When Ti$_4$GaSi (I422, No. 97) is calculated with MACE-MPA-0 (machine-learned potential), the shear modulus (Hill average) is 55.68 GPa, the Young's modulus (Hill average) is 147.9 GPa, the elastic constant C11 is 213.1 GPa, the elastic constant C12 is 133.3 GPa, the elastic constant C13 is 99.64 GPa and the elastic constant C33 is 202.3 GPa.